DFT results

* ordered Hf<sub>0.5</sub>Zr<sub>0.5</sub>O<sub>2</sub> [Pc, monoclinic], (Ta<sub>Hf</sub>–Y<sub>Zr</sub>) defect complex, ferroelectric orthorhombic phase with alternating (001) planes of Hf and Zr, q = +1, S = 1/2, near-C1 symmetry: PBEsol on HSE06 geometries (remark: a lower, rearranged state exists) total spin population on the Hf atoms -0.02 electrons, total spin population on the O atoms 1.03 electrons, total spin population on the Ta atoms 0.00 electrons, total spin population on the Y atoms 0.00 electrons, total spin population on the Zr atoms -0.01 electrons
* HfO2 [Pca21], Ti on Hf's site, charge -1, spin 1/2, about C1 symmetry: HSE06 hybrid DFT (remark: the electron may be partly the host's own) total spin population on the Hf atoms 0.02 electrons, total spin population on the O atoms 0.07 electrons, total spin population on the Ti atoms 0.91 electrons
* monoclinic O<sub>2</sub>Zr, (Hf<sub>Zr</sub>–Y<sub>Zr</sub>) defect complex, +1 charge state, S = 1, near-C1 symmetry: HSE06 hybrid DFT total spin population on the Hf atoms 0.00 electrons, total spin population on the O atoms 2.07 electrons, total spin population on the Y atoms -0.01 electrons, total spin population on the Zr atoms -0.07 electrons